Computed values

According to PET-OMat-S+D3(BJ) (machine-learned potential), a neutral missing Cd atom (VCd) in Cd2Rb2SSe2 (C2/m) (28-atom cell, from the pure elements) has a defect formation enthalpy ΔH_f of 2.96 eV.
According to PBEsol, a neutral missing Sb atom (VSb) in Y4SbBi3 (P2/c) (32-atom cell, from the pure elements) has a defect formation enthalpy ΔH_f of 3.35 eV.
According to r2SCAN, a neutral missing N atom (VN) (site 3 of 4) in ordered Sc0.5Al0.5N (P2/m) (24-atom cell, from the pure elements) has a defect formation enthalpy ΔH_f of 4.10 eV.
According to PET-OMat-S+D3(BJ) (machine-learned potential), a neutral missing Ga atom (VGa) (next to 4 As) in Ga4In3P4As3 (R3m) (42-atom cell, from the pure elements) has a defect formation enthalpy ΔH_f of 1.80 eV.
At the SCAN+rVV10 level, neutral antisite Al on the In sublattice (AlIn) in Al3InPAs3 (P3m1) (32-atom cell, from the pure elements) (remark: doubtful: it includes the strain energy of another functional's geometry) shows a defect formation enthalpy ΔH_f of -0.82 eV.
According to vdW-DF-cx, a neutral Ni vacancy (11-fold site) in Ni6HfGe4 (P-6m2) (33-atom cell, from the pure elements) (remark: doubtful: it includes the strain energy of another functional's geometry) has a defect formation enthalpy ΔH_f of 1.15 eV.
According to PBEsol, a neutral Cu vacancy in CaCu2Zn3 (P6/mmm) (36-atom cell, from the pure elements) has a defect formation enthalpy ΔH_f of 0.82 eV.
According to LDA, a neutral Ni-on-Ta antisite in TaNiSi (Pnma) (24-atom cell, from the pure elements) (remark: doubtful: it includes the strain energy of another functional's geometry) has a defect formation enthalpy ΔH_f of 1.61 eV.